With rev-vdW-DF2, we obtain for Hhfac adsorbed on Ru(0001) (Hhfac: hexafluoroacetylacetone (enol)) a shortest bond from adsorbate O to surface Ru of 2.05 Å, a shortest bond from adsorbate C to surface Ru of 2.13 Å, a longest O-C bond length within the adsorbate of 1.43 Å, a longest C-C bond length within the adsorbate of 1.53 Å and a longest C-F bond length within the adsorbate of 1.38 Å.